DFT results

crystal & symmetry & theory & remark & result \\
\hline
FeRu2O6 & P4_2/mnm, no. 136 & r2SCAN+U & - & log-log slope of magnetic moment versus volume 0.83; bulk modulus under hydrostatic loading 230 GPa \\
Ac6WO12 & R-3, no. 148 & r2SCAN & - & electron effective mass 7.60 m_0 \\
PbV6O11 & C2/m, no. 12 & r2SCAN+U & - & average Pb Bader charge 1.45 e; average V Bader charge 2.04 e; average O Bader charge -1.24 e \\
Zr4Fe2N & Fd-3m, no. 227 & r2SCAN & - & electron occupation of the 4d subshell per zirconium atom 3.0; centre of gravity of the occupied Zr 4d states with respect to the Fermi energy -1.97 eV; electron occupation of the 3d subshell per iron atom 6.7; centre of gravity of the occupied Fe 3d states with respect to the Fermi energy -2.34 eV; electron occupation of the 2p subshell per nitrogen atom 4.1; centre of gravity of the occupied N 2p states with respect to the Fermi energy -4.60 eV \\
NiPt4Zn5 & P4/mmm, no. 123 & r2SCAN & - & imaginary part of the interband dielectric function at 3 eV 9.8; imaginary part of the interband dielectric function at 5 eV 7.1 \\
LaNiRuB2 & I-4m2, no. 119 & r2SCAN & - & imaginary part of the interband dielectric function at 3 eV 13; imaginary part of the interband dielectric function at 5 eV 7.6 \\
DyCu2InO4 & P-3m1, no. 164 & r2SCAN & 4f levels left out & convex hull distance ΔE_hull 42 meV atom⁻¹; calculated density 6.69 g/cm³ \\
Y2MgPtO6 & P2_1/c, no. 14 & r2SCAN & - & ∂E_g/∂p 16.6 meV/GPa; theoretical band-gap deformation potential dE_g/d ln V -2.96 eV; theoretical hydrostatic deformation potential of the lowest direct gap (dE/d ln V) -2.96 eV; bulk modulus under hydrostatic loading 178 GPa \\